When a Zn atom (bonded to 5 O; 2.84 Å from the defect) at interstitial H (charge +1; as a hydroxyl; nearest metals Ga at 2.3 Å, Zn at 2.3 Å, Ga at 2.4 Å, Ga at 2.6 Å and Zn at 2.8 Å) in amorphous gallium-zinc oxide (1:1 Ga:Zn) is calculated with LAK on r2SCAN geometries (remark: such values missed their lab check; a learned potential made the glass), the electric quadrupole interaction constant C_Q(⁶⁷Zn) is 23.5 MHz.
We ran r2SCAN meta-GGA on Sc-substituted wurtzite GaN (33.3% cation-site substitution) (zero stress, one Ga$_{32}$Sc$_{16}$N$_{48}$ SQS supercell, coherent switching path through the planar layered-hexagonal structure) (remark: not checked against measurements) and found that its ΔE$_{sw}$ (switching barrier) is 211.4 meV per formula unit and its reaction energy of polarization switching, E$_{final}$ − E$_{initial}$, without dopant rearrangement is 0.6 meV per formula unit.
When aluminum at an interstitial site in 2H-MoTe$_2$ is calculated with DD-RSH-CAM + a hydrogenic model with r2SCAN's band mass (remark: a lower state may be missing; may be too deep; this method missed its lab check), the (+/0) donor level above the valence band is 1.11 eV and the (+/0) donor level below the conduction band is 0.03 eV.
We ran r2SCAN meta-GGA on half-Heusler BiNiMg (F$\bar{4}$3m, cubic) (at the r2SCAN equilibrium geometry) and found that its G/A (ballistic) across (001) is 0.669 ×10¹⁵ S/m², its G/A (ballistic) across (110) is 0.656 ×10¹⁵ S/m² and its G/A (ballistic) across (111) is 0.683 ×10¹⁵ S/m².
When an isolated system of one neutral nickel atom and one neutral rubidium atom (Φ = V/V$_C$, with V$_C$ the bare-nucleus Coulomb repulsion, lowest electronic state found) is calculated with scalar-relativistic r2SCAN (remark: not checked against measurements), the screening function χ at an internuclear separation of 0.6 Å is 0.0375, the screening function χ at an internuclear separation of 0.7 Å is 0.0252, the screening function χ at an internuclear separation of 0.8 Å is 0.0161, the screening function χ at an internuclear separation of 0.9 Å is 0.0105, the screening function χ at an internuclear separation of 1 Å is 0.00703 and the screening function χ at an internuclear separation of 1.1 Å is 0.00476.
When the reaction [C5H4N]* + Ru(EtCp)2 → EtCp* + [C5H4N]Ru(EtCp)* (Ru(EtCp)2 = bis(ethylcyclopentadienyl)ruthenium) at a full inhibitor layer of pyridine (bound by pyridine → C5H4N* + ½ H2; 4.5 per nm²), less one molecule per cell, on bare TiN(100) slab (1.78 nm² supercell, gas pressure 10 Pa) is calculated with transition-state theory on optB88-vdW//r2SCAN+rVV10 (remark: not checked against measurements; a structure isn't fully relaxed; from a constrained structure, not a true saddle; its electronic state is in doubt; the final products' energy is unknown; with estimated vibrations), the log10 of the net turnover frequency in s⁻¹ at 150 °C, neglecting competing reactions is -61.3, the log10 of the net turnover frequency in s⁻¹ at 250 °C, neglecting competing reactions is -49.8 and the log10 of the net turnover frequency in s⁻¹ at 350 °C, neglecting competing reactions is -41.9.
When a self-supporting film (orientation (111), thickness 0.22 nm) of Ir (Fm$\bar{3}$m, cubic) (1 ML, T = 300 K, I ∥ [1$\bar{2}$1]) is calculated with RPBE on rescaled r2SCAN geometries (remark: not checked against measurements; the relaxation wasn't fully converged), the width-normalized ballistic conductance is 9.42 G₀/nm, the area-specific ballistic conductance G$_{bal}$/A is 3.25 ×10¹⁵ S/m², the ballistic conductance per unit area relative to bulk is 1.65, the conductivity ratio σ/σ$_{bulk}$ assuming equal, constant relaxation times is 1.69 and the majority-spin fraction of the ballistic conductance is 31 %.
When dissociation of adsorbed SiH$_3$F into SiH$_3$* and F* on Si-terminated t-MoSi$_2$(112) (tetragonal) is calculated with harmonic transition-state theory on rev-vdW-DF2 (remark: this method missed its lab check on barriers), the log10 k$_{fwd}$ (s⁻¹) at 200 °C is 4.8, the log10 k$_{fwd}$ (s⁻¹) at 300 °C is 6.0, the log10 k$_{fwd}$ (s⁻¹) at 400 °C is 6.8, the base-10 logarithm of the per-site reverse rate constant in s⁻¹ at 300 °C and unit coverages is -3.5 and the log10 of the probability of reaction per surface impingement from the gas at 300 °C is -6.6.